Relaxed structures from a DFT study of an ordered monolayer of the phosphonic acid C12H24F3O3P (R-PO(OH)2 → RPO3H* + H*, R = 12,12,12-trifluorododecyl, H* on a surface anion) on bare rutile SnO2(110)

They can include metastable forms, forms that only their symmetry keeps from distorting, and reference structures, such as a clean host or a free molecule. Many lattices were held, and may come from another functional. Learned potentials proposed many of the starting structures, and made any amorphous part.

A slab (12 C, 3 F, 24 H, 35 O, 1 P and 16 Sn atoms), relaxed in rev-vdW-DF2 with the first 24 atoms held:
91
Lattice="-6.4663 3.6658 0 -5.2423 -3.6658 0 0 0 48" pbc="T T F"
O -7.167 -0.917 1
O -4.546 0.916 1
Sn -5.856 0 2.164
Sn -3.235 1.833 2.164
O -4.648 -1.729 2.285
O -9.686 -0.105 2.286
O -2.027 0.104 2.285
O -7.065 1.728 2.286
Sn -2.623 -1.833 2.57
Sn -0.002 0 2.57
O -7.167 -0.917 3.616
O -4.546 0.916 3.616
O -2.624 -1.833 4.556
O -0.003 0 4.556
Sn -7.167 -0.917 5.634
Sn -4.546 0.916 5.634
O -5.103 -1.077 5.745
O -9.231 -0.756 5.744
O -2.482 0.756 5.745
O -6.61 1.077 5.744
Sn -3.934 -2.749 5.898
Sn -1.313 -0.916 5.898
O -2.623 -1.833 7.166
O -0.002 0 7.166
O -7.164 -0.912 7.778
O -4.549 0.915 7.779
Sn -5.856 0.001 9.122
Sn -3.232 1.831 9.097
Sn -5.24 -3.663 9.244
Sn -2.625 -1.835 9.242
O -4.679 -1.683 9.176
O -9.654 -0.149 9.189
O -2.053 0.145 9.205
O -7.034 1.686 9.2
O -7.175 -0.93 10.457
O -4.531 0.924 10.456
O -5.226 -3.649 11.306
O -2.644 -1.841 11.301
O -6.617 1.084 12.438
O -5.079 -1.102 12.477
Sn -7.146 -0.921 12.548
Sn -4.549 0.905 12.544
Sn -1.323 -0.903 12.563
O -9.213 -0.77 12.644
O -2.494 0.774 12.603
Sn -10.383 0.9 12.66
O -2.618 -1.773 13.968
O -0.059 0.019 13.967
O -6.912 -0.76 14.6
O -4.803 0.799 14.59
H -8.462 1.569 14.721
H -6.424 3.02 14.728
P -6.136 0.399 15.318
O -7.044 1.623 15.509
H -1.752 0.917 16.523
H -4.719 -0.896 16.712
C -5.588 -0.243 16.905
H -5.207 0.646 17.438
C -6.664 -2.492 17.546
H -2.576 -1.384 17.52
H -7.663 -0.564 17.507
H -5.628 -2.873 17.645
C -6.661 -0.972 17.729
C -2.299 -1.038 18.534
H -3.349 0.854 18.468
H -9.933 0.087 18.596
C -2.311 0.49 18.584
H -7.731 2.264 18.693
H -6.481 -0.75 18.797
H -4.265 -1.307 19.393
C -3.231 -1.66 19.576
C -9.684 0.478 19.604
H -1.999 0.814 19.597
H -5.598 1.588 19.731
H -8.656 0.128 19.819
H -5.211 -3.481 20.409
H -2.958 -1.278 20.58
C -10.639 -0.121 20.638
C -5.314 2.021 20.711
H -6.25 -0.582 20.927
H -4.263 1.725 20.886
H -10.408 0.301 21.634
H -7.254 1.65 21.614
C -6.192 1.414 21.808
C -6.006 -0.102 21.891
H -4.958 -0.355 22.124
F -8.201 -0.535 22.741
H -5.936 1.871 22.779
F -6.707 -2.139 22.906
C -6.86 -0.774 22.933
F -6.568 -0.365 24.2

A slab (12 C, 3 F, 24 H, 35 O, 1 P and 16 Sn atoms), relaxed in rev-vdW-DF2 with the first 24 atoms held:
91
Lattice="5.2423 3.6658 0 -3.8451 5.4987 0 0 0 48" pbc="T T F"
O 0.697 4.582 1
O 3.318 6.415 1
Sn -0.614 3.666 2.164
Sn 2.007 5.498 2.164
O 0.594 1.937 2.285
O 3.216 3.77 2.285
O -1.823 5.394 2.286
O 0.799 7.226 2.286
Sn 2.619 1.833 2.57
Sn 5.24 3.666 2.57
O 0.697 4.582 3.616
O 3.318 6.415 3.616
O 2.619 1.833 4.556
O 5.24 3.666 4.556
Sn 0.696 4.582 5.634
Sn 3.317 6.415 5.634
O 0.139 2.589 5.745
O 2.76 4.421 5.745
O -1.367 4.743 5.744
O 1.254 6.576 5.744
Sn 1.308 0.917 5.898
Sn 3.93 2.749 5.898
O 2.619 1.833 7.166
O 5.24 3.666 7.166
O -1.919 2.765 7.782
O 0.681 4.58 7.781
Sn -0.617 3.671 9.14
Sn 2.003 5.503 9.09
Sn 2.619 1.846 9.241
O 0.56 1.982 9.213
Sn 5.232 3.665 9.244
O 3.183 3.822 9.155
O -1.796 5.36 9.227
O 0.825 7.185 9.174
O 0.726 4.591 10.465
O 3.29 6.404 10.46
O 2.643 1.898 11.297
O 5.186 3.645 11.307
O 0.125 2.583 12.428
O -1.366 4.768 12.418
Sn 1.303 0.934 12.524
Sn -1.928 2.764 12.55
Sn 0.7 4.563 12.563
O 2.764 4.434 12.695
O 1.251 6.557 12.653
Sn 0.084 8.239 12.69
O 0.026 0.063 13.955
O 2.542 1.84 13.955
O -1.773 3.03 14.589
O 0.464 4.366 14.616
H -3.241 5.221 14.708
H -1.216 6.645 14.722
P -0.895 4.09 15.347
O -1.685 5.393 15.546
H 0.221 1.477 16.063
H 3.754 5.109 16.495
C -0.496 1.781 16.842
C -0.506 3.312 16.939
H 1.629 8.353 17.131
H 0.471 3.71 17.264
H -1.261 3.665 17.662
H 3.84 3 17.793
C 1.061 8.711 18.01
C -0.138 1.061 18.141
H 1.884 6.055 18.218
H 0.916 1.272 18.407
H 0.26 6.179 18.903
H -0.756 1.446 18.976
C 1.324 6.412 19.107
C 1.499 7.926 19.244
H 2.22 3.752 19.389
H -2.681 4.485 19.461
H 0.571 3.888 20.02
H 0.936 8.28 20.13
C 1.627 4.131 20.244
C 1.788 5.647 20.348
H 2.848 5.893 20.553
H -1.452 6.965 20.608
H 1.224 6.011 21.228
H 0.764 1.685 21.271
C 1.832 1.893 21.459
C 2.051 3.406 21.522
H 3.118 3.618 21.73
F -1.257 4.557 21.739
H 1.481 3.819 22.376
F -3.204 4.948 22.686
C -1.861 5.226 22.777
C -1.577 6.704 22.755
H -0.494 6.829 22.924
H 1.747 1.64 23.624
F -1.418 4.63 23.927

A slab (12 C, 3 F, 24 H, 35 O, 1 P and 16 Sn atoms), relaxed in rev-vdW-DF2 with the first 24 atoms held:
91
Lattice="-6.4663 3.6658 0 -5.2423 -3.6658 0 0 0 48" pbc="T T F"
O -7.167 -0.917 1
O -4.546 0.916 1
Sn -5.856 0 2.164
Sn -3.235 1.833 2.164
O -4.648 -1.729 2.285
O -9.686 -0.105 2.286
O -2.027 0.104 2.285
O -7.065 1.728 2.286
Sn -2.623 -1.833 2.57
Sn -0.002 0 2.57
O -7.167 -0.917 3.616
O -4.546 0.916 3.616
O -2.624 -1.833 4.556
O -0.003 0 4.556
Sn -7.167 -0.917 5.634
Sn -4.546 0.916 5.634
O -5.103 -1.077 5.745
O -9.231 -0.756 5.744
O -2.482 0.756 5.745
O -6.61 1.077 5.744
Sn -3.934 -2.749 5.898
Sn -1.313 -0.916 5.898
O -2.623 -1.833 7.166
O -0.002 0 7.166
O -7.172 -0.915 7.779
O -4.545 0.922 7.78
Sn -8.478 -1.83 9.125
Sn -5.856 -0.002 9.101
Sn -2.621 -1.828 9.242
O -4.676 -1.687 9.199
O -9.656 -0.145 9.204
Sn -0.006 0 9.242
O -2.059 0.152 9.17
O -7.034 1.685 9.193
O -7.15 -0.915 10.462
O -4.553 0.902 10.459
O -2.614 -1.802 11.301
O -0.03 -0.002 11.301
O -9.236 -0.742 12.424
O -2.464 0.731 12.501
Sn -4.533 0.921 12.549
Sn -3.945 -2.732 12.557
O -5.118 -1.055 12.617
Sn -7.173 -0.929 12.559
O -6.601 1.063 12.634
Sn -7.767 2.732 12.657
O -5.233 -3.61 13.957
O -2.679 -1.826 13.962
O -7.438 -1.038 14.612
O -4.347 1.133 14.591
H -11.115 -0.254 14.733
H -9.06 1.172 14.731
P -8.779 -1.413 15.341
O -9.645 -0.164 15.56
H -2.144 -0.144 15.778
H -6.237 -2.768 16.629
C -1.978 0.401 16.724
H -7.249 1.564 16.824
C -3.07 1.468 16.894
H -4.002 1.018 17.277
H -8.011 -1.413 17.605
C -7.257 2.077 17.808
H -2.914 -1.18 17.853
C -1.965 -0.61 17.871
H -5.997 -0.396 17.948
H -6.303 2.639 17.865
H -1.944 -0.077 18.841
H -8.252 0.447 18.815
C -6.118 0.076 18.945
C -7.314 1.028 18.919
H -4.962 -2.488 19.077
H -5.192 0.657 19.12
H -7.17 -1.578 19.869
H -7.392 1.539 19.9
C -6.234 -1.006 20.018
C -5.048 -1.969 20.053
H -4.112 -1.394 20.178
H -10.261 -0.767 20.272
H -6.338 -0.527 21.011
H -0.835 0.066 21.043
C -5.155 -3.002 21.175
C -10.409 -0.268 21.247
H -9.499 0.328 21.438
F -3.718 0.852 21.376
H -5.27 -2.477 22.142
H -6.171 1.665 22.116
C -5.329 2.341 22.342
C -4.11 1.479 22.537
F -8.268 -1.471 22.973
H -5.54 2.814 23.316
F -4.322 0.487 23.456
